Calculated properties

PbSb (P6/mmm, #191) by r²SCAN -> density 8.955 g/cm³, mean distance to the nearest neighbour 3.207 Å, lattice constant a 3.314 Å, lattice constant c 6.413 Å, mean distance from the Pb site to its 8 nearest neighbours 3.287 Å
AgLi3Se2 (R-3m) by r²SCAN -> density 4.528 g/cm³, mean distance to the nearest neighbour 2.525 Å, lattice constant a 4.169 Å, mean distance from the Li site to its first shell of neighbours 2.663 Å
LaTiO₂Se (P4/mmm, #123) by PBE -> density 5.967 g/cm³, mean distance to the nearest neighbour 2.295 Å, lattice constant a 4.062 Å, lattice constant c 5.022 Å, mean distance from the Se site to its 2 nearest neighbours 2.511 Å
Li4AuInGe2 (R-3m) by PBE -> density 6.189 g/cm³, mean distance to the nearest neighbour 2.695 Å, lattice constant a 4.506 Å, lattice constant c 22.20 Å, mean distance from the Ge site to its 14 nearest neighbours 2.949 Å
C₇Si₅ (P3m1, #156) by PBE -> density 3.065 g/cm³, mean distance to the nearest neighbour 1.765 Å, lattice constant a 2.861 Å, lattice constant c 17.16 Å, mean distance from the C site to its 4 nearest neighbours 1.747 Å
Mn6OsPtN2 (P4/mmm) by PBE (remark: doubtful) -> density 10.61 g/cm³, mean distance to the nearest neighbour 2.090 Å, lattice constant a 3.869 Å, lattice constant c 7.768 Å, mean distance from the Os site to its 12 nearest neighbours 2.663 Å
LuGaO₃ (P3m1, #156) by PBEsol -> density 8.145 g/cm³, shortest distance from Ga to its first shell of neighbours 1.842 Å, longest distance from Ga to its first shell of neighbours 1.937 Å; vs expt.: LuGaO3 (phase not stated): density = 8.8 g/cm³
Pd₄InGe (P6̄m2, #187) by PBE -> density 10.45 g/cm³, mean distance to the nearest neighbour 2.645 Å, lattice constant a 4.472 Å, lattice constant c 5.625 Å, mean distance from the Pd site to its first shell of neighbours 2.877 Å
ZrSi₃C₄ (P3m1, #156) by r²SCAN -> density 3.947 g/cm³, mean distance to the nearest neighbour 1.936 Å, lattice constant a 3.183 Å, lattice constant c 21.43 Å, mean distance from the Zr site to its 4 nearest neighbours 2.124 Å
Ga₃InSb₄ (P3m1, #156) by PBEsol -> density 5.606 g/cm³, mean distance to the nearest neighbour 2.672 Å, lattice constant a 4.381 Å, lattice constant c 14.45 Å, mean distance from the Sb site to its 4 nearest neighbours 2.693 Å
FePb₂TaS₆ (Fm3̄m, #225) by PBE -> density 6.413 g/cm³, mean distance to the nearest neighbour 2.572 Å, lattice constant a 9.560 Å, mean distance from the S site to its 2 nearest neighbours 2.390 Å
silver hydrogen difluoride (R3̄m, #166) by PBEsol -> density 4.413 g/cm³, mean distance to the nearest neighbour 1.470 Å, lattice constant a 3.691 Å, mean distance from the Ag site to its 6 nearest neighbours 2.444 Å
monoclinic indium(II) selenide (C2/m, #12) by PBE+D3(BJ) -> density 6.210 g/cm³, mean distance to the nearest neighbour 2.689 Å, lattice constant a 11.89 Å, lattice constant b 4.139 Å, lattice constant c 4.506 Å, β of the conventional cell 110.8 °; vs expt.: InSe (phase not stated): density = 5.55 g/cm³
rock-salt TiN (Fm-3m), -3% uniaxial strain along [001] by PBEsol -> density 5.633 g/cm³, mean distance to the nearest neighbour 2.040 Å, shortest distance from Ti to its first shell of neighbours 2.040 Å, longest distance from Ti to its first shell of neighbours 2.114 Å, mean transverse strain 0.528 %; vs expt.: unstrained TiN (cubic, Fm-3m): density = 5.4 g/cm³ (293 K)
PtIr (R3̄m, #166) by PBEsol -> density 22.12 g/cm³, mean distance to the nearest neighbour 2.732 Å, lattice constant a 2.747 Å, lattice constant c 13.35 Å, mean distance from the Ir site to its 12 nearest neighbours 2.739 Å
Sn₂GeC₅ (Pmm2, #25) by PBEsol -> density 5.252 g/cm³, mean distance to the nearest neighbour 1.786 Å, lattice constant a 2.623 Å, lattice constant b 6.837 Å, lattice constant c 6.525 Å, mean distance from the C site to its 4 nearest neighbours 1.810 Å
Ge2Sn5C5 (P3m1) by rev-vdW-DF2 -> density 6.565 g/cm³, mean distance to the nearest neighbour 2.305 Å, lattice constant a 3.201 Å, lattice constant c 22.77 Å, mean distance from the Sn site to its first shell of neighbours 2.918 Å
GaNbSe₄ (P2/m, #10) by PBE+D3(BJ) -> density 5.989 g/cm³, mean distance to the nearest neighbour 2.558 Å, lattice constant a 5.814 Å, lattice constant b 3.501 Å, lattice constant c 6.520 Å, β of the conventional cell 91.17 °
silicon(IV) oxide (I4₁/amd, #141), pressurized to 9 GPa by PBEsol -> density 3.985 g/cm³, mean distance to the nearest neighbour 1.754 Å, shortest distance from Si to another atom 1.754 Å; vs expt.: SiO2 (α) at ambient pressure: density = 2.6 g/cm³
Nb₆CoCu (Pm3̄, #200), -1.6% strain applied along the [001] axis by r²SCAN -> density 8.711 g/cm³, mean distance to the nearest neighbour 2.574 Å, shortest distance from Nb to its first shell of neighbours 2.466 Å, longest distance from Nb to its first shell of neighbours 3.110 Å, mean transverse strain 0.363 %
H₂FeSeO₅ (C2/c, #15) by PBE -> density 3.473 g/cm³, mean distance to the nearest neighbour 1.505 Å, lattice constant a 7.101 Å, lattice constant b 8.229 Å, lattice constant c 7.819 Å, β of the conventional cell 114.8 °
AsSb₃Se₃Te₃ (R3m, #160) by PBE+D3(BJ) -> density 6.373 g/cm³, mean distance to the nearest neighbour 2.886 Å, lattice constant a 4.095 Å, lattice constant c 57.06 Å, mean distance from the As site to its 6 nearest neighbours 2.917 Å
Ti₄Si₃Ge (Cmmm, #65) by PBE -> density 4.815 g/cm³, mean distance to the nearest neighbour 2.636 Å
GaAlBN₃ (P3m1, #156) by r²SCAN -> density 4.456 g/cm³, mean distance to the nearest neighbour 1.733 Å, lattice constant a 2.970 Å, lattice constant c 7.294 Å, mean distance from the Ga site to its 4 nearest neighbours 1.900 Å